Simulation summary

According to Boltzmann equation in PET-MAD, on a structure that the potential relaxed and DFT didn't, Cs<sub>3</sub>Na<sub>2</sub>GeP<sub>3</sub> (P-62m, #189) (temperature: 300) has a wave-like tunneling fraction of κ<sub>L</sub> at 300 K from the Boltzmann transport equation with a machine learning potential of 7 %, a proportion of heat-carrying phonon scattering due to 4-phonon interactions at 300 K (Peierls-Boltzmann equation, machine-learning force field) of 14 % and a mean free path above which phonons carry half of the heat at 300 K (Boltzmann transport, machine-learned potential) of 32.3 nm.

According to r2SCAN+rVV10, KCaP (P6<sub>3</sub>/mmc, #194) has a magnetic moment of 0.00 μB/atom.

According to PBEsol, quasi-harmonic to first order, Ti<sub>2</sub>Ta (P6/mmm, #191) has a direction-averaged linear CTE at 300 K from PBEsol of 8.2 ×10⁻⁶ K⁻¹, an average α<sub>L</sub> (PBEsol, 300–1000 K) of 8.8 ×10⁻⁶ K⁻¹ and a mode-averaged Grüneisen parameter at 300 K calculated with the PBEsol functional of 1.50.

According to r2SCAN meta-GGA, Cs8Hf4AsF21 (P321) has a ρ of 5.03 g/cm³, an energy relative to competing phases of 37 meV atom⁻¹ and a cohesive energy per atom of 5.01 eV per atom.